First-principles data

1. disilicon dinitride oxide (Si2N2O), N primary knock-on atom (PKA), sinoite structure, axes c < b < a, PKA bonded to 3 Si, 200-atom supercell, 0 K, recoil about 3° off [-100] and 76° from the nearest bond direction, impact parameter 0.2 Å to the N atom 3.9 Å ahead, single trajectory at 18.8 eV PKA energy: r2SCAN molecular dynamics t(E_pot,max) 45.8 fs, PKA displacement magnitude Δr at maximum E_pot 2.97 Å, d_min(N–N) reached in the cell 1.38 Å, shortest N-O interatomic distance in the supercell during the trajectory 1.41 Å, shortest N-Si interatomic distance in the supercell during the trajectory 1.45 Å, d_min(O–O) reached in the cell 2.26 Å
2. tungsten diselenide (WSe2), Se primary knock-on atom (PKA), 2H stacking, PKA with 3 bonded W, 150-atom cell, 0 K, lattice from r2SCAN+rVV10, launched along [0.8 -1 0.2 -0.14] (60° from a bonded neighbour), path 1.5 Å from the Se atom 3.0 Å in front, one trajectory with 15.7 eV recoil energy: r2SCAN molecular dynamics (remark: may be off, as a trajectory didn't conserve energy well) t(E_pot,max) 180.0 fs, PKA displacement magnitude Δr at maximum E_pot 3.75 Å, d_min(Se–Se) reached in the cell 2.05 Å, shortest Se-W interatomic distance in the supercell during the trajectory 2.19 Å, d_min(W–W) reached in the cell 2.74 Å